crystal; case; theory; remark; result
short-circuited capacitor of tetragonal P4mm PbTiO3(001) with VN(001) electrodes; 16 cation planes thick, ending in TiO2 below and PbO above, rock-salt VN strained to fit the film, abrupt single-domain model, polarized toward the top interface, planes counted from the interface that the polarization points away from; r2SCAN+rVV10; "not checked against measurements; the electrode is strained by up to 5.3%"; "avg. cation Bader charge, cation plane no. 13 2.28 e; avg. cation Bader charge, cation plane no. 14 1.42 e; avg. cation Bader charge, cation plane no. 15 2.27 e; avg. cation Bader charge, cation plane no. 16 1.07 e"
tetragonal P4mm BaTiO3(001) ferroelectric capacitor with Pt(001) electrodes under short-circuit boundary conditions; 17-cation-layer film ending in BaO, fcc Pt coherently strained to the film, sharp interfaces, monodomain, Ca substituted for every outermost cation at the top interface, polarization directed away from the top interface, plane 1 at the interface the polarization points away from; r2SCAN+rVV10; not checked against measurements; "avg. cation Bader charge, cation plane no. 13 1.56 e; avg. cation Bader charge, cation plane no. 14 2.28 e; avg. cation Bader charge, cation plane no. 15 1.57 e; avg. cation Bader charge, cation plane no. 16 2.27 e; avg. cation Bader charge, cation plane no. 17 1.54 e"
short-circuited SrRuO3/PbTiO3/SrRuO3 (001) capacitor with a tetragonal P4mm film and RuO2-terminated electrodes; 17 cation planes thick, ending in PbO, cubic perovskite SrRuO3 strained to fit the film, abrupt single-domain model, with La in place of all the outermost cations at its top interface, polarized away from the top interface, reached by spontaneous reversal from the opposite polarity, planes counted from the interface that the polarization points away from; r2SCAN+rVV10; not checked against measurements; "avg. cation Bader charge, cation plane no. 13 1.43 e; avg. cation Bader charge, cation plane no. 14 2.30 e; avg. cation Bader charge, cation plane no. 15 1.43 e; avg. cation Bader charge, cation plane no. 16 2.29 e; avg. cation Bader charge, cation plane no. 17 1.42 e"